DFT results

Crystal, Case, Method, Remark, Result
"gallium- and lutetium-codoped wurtzite AlN, with 8.33% and 8.33% of cation sites occupied, respectively", "stress-free, Al40Ga4Lu4N48 SQS supercell, one configuration, monodomain", PBEsol, not checked against measurements, "piezoelectric constant e33 1.61 C/m2; piezoelectric constant e31 -0.61 C/m2; piezoelectric constant e15 -0.35 C/m2; e31,f -1.19 C/m2"
"calcium- and vanadium-codoped wurtzite AlN, with 4.17% and 2.08% of cation sites occupied, respectively", "stress-free, Al45Ca2VN48 SQS supercell, one configuration, monodomain", r2SCAN, not checked against measurements, "piezoelectric constant e33 1.49 C/m2; piezoelectric constant e31 -0.55 C/m2; piezoelectric constant e15 -0.30 C/m2; e31,f -1.03 C/m2"
"zinc-doped HfO2 in the polar Pca2_1 phase, Zn on 9.38% of cation sites with compensating V_O on 4.69% of O sites", "unstressed, one Hf29Zn3O61 special quasi-random structure, single-domain, long axis labelled 1, positive 3 along the polarization relative to the fluorite parent phase", r2SCAN, not checked against measurements, piezoelectric constant e33 -0.87 C/m2; piezoelectric constant e31 -0.61 C/m2; piezoelectric constant e32 -0.95 C/m2; piezoelectric constant e15 0.07 C/m2; piezoelectric constant e24 0.74 C/m2
Hf0.5Zr0.5O2 in the polar orthorhombic Pca2_1 phase, "(011) thin film under +2% epitaxial strain, equal biaxial, one Hf16Zr16O64 SQS supercell, single-domain, Cartesian 1 along the longest lattice vector of the polar cell, 3 along +P with fluorite as the zero of polarization", LDA, not checked against measurements, piezoelectric constant e33 -1.70 C/m2; piezoelectric constant e31 -2.08 C/m2; piezoelectric constant e32 -1.81 C/m2; piezoelectric constant e15 -0.39 C/m2; piezoelectric constant e24 0.67 C/m2
oxygen-doped wurtzite AlN (6.25% of the anion sites) with 2.08% compensating cation vacancies, "(0001) film at 0% biaxial strain, Al47N45O3 cell, single domain", r2SCAN+rVV10, not checked against measurements, "piezoelectric constant e33 1.47 C/m2; piezoelectric constant e31 -0.64 C/m2; piezoelectric constant e15 -0.32 C/m2; e31,f -1.07 C/m2"
wz-GaN with a cation-site Y concentration of 8.33%, "stress-free, Ga44Y4N48 SQS supercell, one configuration, monodomain", r2SCAN, not checked against measurements, "piezoelectric constant e33 1.06 C/m2; piezoelectric constant e31 -0.48 C/m2; piezoelectric constant e15 -0.29 C/m2; e31,f -0.82 C/m2"
polar orthorhombic ZrO2 with Si substituting for 6.25% of the cations, "(111) thin film under 0% epitaxial strain, equal biaxial, one Zr30Si2O64 SQS supercell, single-domain, Cartesian 1 along the longest lattice vector of the polar cell, 3 along +P with fluorite as the zero of polarization", r2SCAN, not checked against measurements; the polar phase is strongly distorted, piezoelectric constant e33 -1.50 C/m2; piezoelectric constant e31 -1.79 C/m2; piezoelectric constant e32 -1.54 C/m2; piezoelectric constant e15 -0.33 C/m2; piezoelectric constant e24 0.88 C/m2
wurtzite Zn0.67Mg0.33O with yttrium substituted on 12.5% of cation sites and a compensating cation-vacancy concentration of 6.25% of cation sites, "stress-free, Zn23Mg16Y6O48 SQS supercell, one configuration, monodomain", r2SCAN, not checked against measurements, "piezoelectric constant e33 1.58 C/m2; piezoelectric constant e31 -0.60 C/m2; piezoelectric constant e15 -0.52 C/m2; e31,f -1.50 C/m2"
polar orthorhombic (Pca21) Hf0.5Zr0.5O2 with Cd on 9.38% of the cation sites and compensating vacancies on 4.69% of the O sites, "stress-free, one quasi-random Zr15Hf14Cd3O61 cell, single domain, axis 1 the long one and 3 along the polarization as counted from fluorite", PBEsol, not checked against measurements; the polar phase is strongly distorted; a more distorted form of the stress-free polar phase is lower; functionals disagree widely, piezoelectric constant e33 -0.34 C/m2
polar orthorhombic (Pca21) HfO2 with N on 9.38% of the anion sites and compensating vacancies on 4.69% of the O sites, "stress-free, Hf32O55N6 cell, single domain, axis 1 the long one and 3 along the polarization as counted from fluorite", LDA, not checked against measurements, piezoelectric constant e33 -0.16 C/m2; piezoelectric constant e31 -0.08 C/m2; piezoelectric constant e32 -0.75 C/m2; piezoelectric constant e15 0.13 C/m2; piezoelectric constant e24 0.84 C/m2
wz-AlN with a cation-site Gd concentration of 33.3%, "single-domain (0001) epitaxial film, +3% biaxial strain, alloy modeled by one Al32Gd16N48 SQS", r2SCAN, not checked against measurements, "piezoelectric constant e33 2.24 C/m2; piezoelectric constant e31 -0.55 C/m2; piezoelectric constant e15 -0.23 C/m2; e31,f -1.68 C/m2"
polar orthorhombic Hf0.5Zr0.5O2 with Ge substituting for 6.25% of the cations, "(001) thin film under +2% epitaxial strain, equal biaxial, one Hf15Zr15Ge2O64 SQS supercell, single-domain, Cartesian 1 along the longest lattice vector of the polar cell, 3 along +P with fluorite as the zero of polarization", LDA, not checked against measurements, piezoelectric constant e33 -2.24 C/m2; piezoelectric constant e31 -2.74 C/m2; piezoelectric constant e32 -1.84 C/m2; piezoelectric constant e15 -0.56 C/m2; piezoelectric constant e24 0.72 C/m2